First-principles data

PBE run on Ga₄Te₃S in No. 65 finished: ΔHf = -0.27 eV/atom
PBEsol run on RhCo in No. 187 (remark: doubtful: it includes the strain energy of another functional's geometry) finished: ΔHf = 0.09 eV/atom